Fe<sub>3</sub>PtPd<sub>2</sub> (No. 123)
functional: GGA-PBE
DOS within ~0.2 eV of E<sub>F</sub>: 0.667 states/eV per atom
spin polarization near the Fermi level: -54.89 %
Voigt–Reuss–Hill shear modulus: 82.39 GPa
Young's modulus (Voigt–Reuss–Hill average): 214.2 GPa
c<sub>11</sub>: 332.3 GPa
c<sub>12</sub>: 68.13 GPa

Ti<sub>2</sub>GeSi<sub>3</sub> (No. 20), (110) slab, 11.9 Å film
functional: GGA-PBE
DOS within ~0.2 eV of E<sub>F</sub>: 0.568 states/eV per atom

niobium phosphide (NbP) (No. 187)
functional: revPBE
DOS within ~0.2 eV of E<sub>F</sub>: 0.252 states/eV per atom
⟨v<sub>F</sub>⟩: 3.162 10⁵ m/s

Ti2VN3 (I4/mmm), (001) surface, 12.5 Å film
functional: vdW-DF
DOS within ~0.2 eV of E<sub>F</sub>: 0.586 states/eV per atom

ruthenium (Ru) (No. 225), (111) slab, 15.4 Å film
functional: WC
DOS within ~0.2 eV of E<sub>F</sub>: 1.288 states/eV per atom

ZrP2 (Pnma), (010) surface, 3.5 Å film
functional: GGA-PBE
remark: doubtful
DOS within ~0.2 eV of E<sub>F</sub>: 0.305 states/eV per atom

VMn (Pm-3m), (110) surface, 6.0 Å film
functional: GGA-PBE
remark: doubtful
DOS within ~0.2 eV of E<sub>F</sub>: 1.139 states/eV per atom

dimanganese antimonide (Mn<sub>2</sub>Sb) (No. 129), (100) slab, 7.7 Å film
functional: LDA
remark: not the ground state
DOS within ~0.2 eV of E<sub>F</sub>: 0.945 states/eV per atom
spin polarization near the Fermi level: -15.84 %
maximum local spin moment: 3.571 μB

4H-Ag (P63/mmc)
functional: SCC-DFTB (tight binding)
DOS within ~0.2 eV of E<sub>F</sub>: 0.339 states/eV per atom
⟨v<sub>F</sub>⟩: 11.52 10⁵ m/s

TiVGe2Si2 (F222)
functional: r²SCAN
DOS within ~0.2 eV of E<sub>F</sub>: 0.338 states/eV per atom

LaAu<sub>3</sub>, (0001) surface slab, about 7 Å thick
functional: r²SCAN
DOS within ~0.2 eV of E<sub>F</sub>: 0.285 states/eV per atom

C1b MnPtSb, (110) slab, 8.8 Å film
functional: r²SCAN
DOS within ~0.2 eV of E<sub>F</sub>: 0.417 states/eV per atom
spin polarization near the Fermi level: 19.72 %
maximum local spin moment: 4.213 μB

1T-NbS2 (P-3m1), sheet, 1 layer
functional: LDA (VWN)
DOS within ~0.2 eV of E<sub>F</sub>: 0.606 states/eV per atom

CoCuAl<sub>2</sub> (No. 31), (100) slab, 4.1 Å film
functional: GGA-PBEsol
DOS within ~0.2 eV of E<sub>F</sub>: 0.629 states/eV per atom

PtNiGeSi (No. 31), (100) slab, 5.3 Å film
functional: GGA-PBEsol
DOS within ~0.2 eV of E<sub>F</sub>: 0.546 states/eV per atom

L12 ZrIr<sub>3</sub> (No. 221), (111) slab, 4.6 Å film
functional: LDA
DOS within ~0.2 eV of E<sub>F</sub>: 0.707 states/eV per atom

RuCoCu<sub>2</sub> (No. 156), (11-20) slab, 7.7 Å film
functional: GGA-PBEsol
DOS within ~0.2 eV of E<sub>F</sub>: 0.985 states/eV per atom
spin polarization near the Fermi level: -14.87 %
maximum local spin moment: 1.698 μB

WGeSi (No. 107), (100) slab, 9.8 Å film
functional: LDA
DOS within ~0.2 eV of E<sub>F</sub>: 0.571 states/eV per atom

WMo<sub>3</sub>C<sub>4</sub> (No. 44), (100) slab, 4.3 Å film
functional: r²SCAN
DOS within ~0.2 eV of E<sub>F</sub>: 0.612 states/eV per atom

Ta<sub>2</sub>W<sub>3</sub>Mo (No. 35), (010) slab, 4.5 Å film
functional: GGA-PBEsol
DOS within ~0.2 eV of E<sub>F</sub>: 1.101 states/eV per atom

AgCoAl (No. 107), (100) slab, 4.3 Å film
functional: GGA-PBEsol
DOS within ~0.2 eV of E<sub>F</sub>: 1.501 states/eV per atom

PdSe2 (Pa-3), (010) surface, 9.4 Å film
functional: GGA-PBE
DOS within ~0.2 eV of E<sub>F</sub>: 0.415 states/eV per atom

WMo, (001) surface slab, about 9 Å thick ({110} on the underlying cubic axes)
functional: LDA
DOS within ~0.2 eV of E<sub>F</sub>: 0.796 states/eV per atom

CrAsBr (No. 156)
functional: LDA
remark: doubtful
DOS within ~0.2 eV of E<sub>F</sub>: 0.241 states/eV per atom
spin polarization near the Fermi level: 43.46 %

MnP-type IrSi (Pnma), (001) surface, 6.3 Å film
functional: GGA-PBE
DOS within ~0.2 eV of E<sub>F</sub>: 0.461 states/eV per atom

ScCu<sub>2</sub>N<sub>2</sub>Cl (No. 187), (11-20) slab, 9.5 Å film
functional: r²SCAN
DOS within ~0.2 eV of E<sub>F</sub>: 0.750 states/eV per atom

lithium-intercalated graphite (LiC<sub>6</sub>), (10-10) slab, 14.9 Å film
functional: GGA-PBE
DOS within ~0.2 eV of E<sub>F</sub>: 0.255 states/eV per atom

3R-niobium diselenide (No. 160)
functional: LDA
DOS within ~0.2 eV of E<sub>F</sub>: 0.893 states/eV per atom
⟨v<sub>F</sub>⟩: 2.567 10⁵ m/s

LaSbTe (P4/nmm), (100) surface, 10.9 Å film
functional: optB88-vdW
DOS within ~0.2 eV of E<sub>F</sub>: 0.449 states/eV per atom

TiWCP (No. 160)
functional: rVV10
DOS within ~0.2 eV of E<sub>F</sub>: 0.520 states/eV per atom
⟨v<sub>F</sub>⟩: 3.922 10⁵ m/s

L12 Cu<sub>3</sub>Au, (111) slab, 8.6 Å film
functional: WC
remark: doubtful: the k-mesh, or the interpolation on it, may be too coarse
DOS within ~0.2 eV of E<sub>F</sub>: 0.182 states/eV per atom

Ca<sub>2</sub>AgSi, (010) surface slab, about 8 Å thick (on the ordered crystal's own axes)
functional: PBE+rVV10L
DOS within ~0.2 eV of E<sub>F</sub>: 0.602 states/eV per atom